DFT results

MnAg3Se4 (space group No. 121) (opposite spins on successive (110) layers) was studied in HSE06, where its max. atomic spin moment m_s equals 3.456 μB. Ba2RuZnO6 (space group No. 225) was studied in HSE06 (remark: not the ground state), where its max. atomic spin moment m_s equals 1.139 μB. Within PBEsol, GdY3Ga4O12 (space group Pm) is found to have a max. atomic spin moment m_s of 6.857 μB. NaCrO2 (space group No. 12) (same cell size and shape as InCrO2) was studied in r2SCAN, where its max. atomic spin moment m_s equals 2.806 μB. YUO4 (space group No. 141) was studied in MS1, where its max. atomic spin moment m_s equals 1.090 μB. CoCr2SnO6 (space group No. 146) (same cell size and shape as MnCr2SnO6) was studied in PBEsol, where its max. atomic spin moment m_s equals 2.813 μB. Within r2SCAN, KMnNiF6 (space group Imma) is found to have a max. atomic spin moment m_s of 3.780 μB. Within vdW-DF-cx, Sc2ZrCo3 (space group No. 123) is found to have a max. atomic spin moment m_s of 0.377 μB. Within r2SCAN, VBr3 (space group No. 12) (FM) is found to have a max. atomic spin moment m_s of 1.908 μB. Within r2SCAN, MnAl2TiO6 (space group No. 146) (-0.5% isotropic strain within the (0001) plane) (remark: not the ground state) is found to have a max. atomic spin moment m_s of 4.205 μB, a strain energy of 0.745 meV atom⁻¹ and a direction-averaged in-plane stress σ_ip (positive for tension) of -2.532 GPa. Within r2SCAN, Pd9NiAg2 (space group No. 123) (remark: doubtful: the k-mesh, or the interpolation on it, may be too coarse) is found to have a max. atomic spin moment m_s of 1.063 μB. LiLa2FeO6 (space group No. 148) (-1% isotropic strain within the (11-20) plane) was studied in r2SCAN (remark: not the ground state), where its max. atomic spin moment m_s equals 2.449 μB, its strain energy equals 1.802 meV atom⁻¹ and its direction-averaged in-plane stress σ_ip (positive for tension) equals -2.658 GPa.